Simulation summary

m-ZrO2, H atom occupying an O lattice site (H_{O}), Wyckoff position 4e, coordinated by 3 Zr and 1 O at an average distance of 2.21 Å by DFT-HSE06 → dNN(H–Zr) at q = +1 2.13 Å, Δr(H) from the lattice site, q = +1 0.06 Å, dNN(H–Zr) at q = 0 2.11 Å, Δr(H) from the lattice site, q = 0 0.09 Å, dNN(H–Zr) at q = -1 2.05 Å, Δr(H) from the lattice site, q = -1 0.31 Å